reaction Ru(dmbd)(CO)3* → Ru(CH3C(CH)C(CH2)CH3)(CO)3* + H* on Ru(0001) precovered with 7.5 NH per nm², 1.59 nm² cell, dmbd: 2,3-dimethylbutadiene by rev-vdW-DF2 (remark: this method missed its lab check on clean surfaces' barriers) -> activation barrier from the adsorbed reactant 1.07 eV, energy of the transition state relative to the gas-phase reactant -1.88 eV
surface reaction CH3C(CH2)O_ads → CH3C(CH)O_ads + H_ads on single-crystal Mo(110) by rev-vdW-DF2 (remark: this method missed its lab check) -> activation barrier from the adsorbed reactant 0.44 eV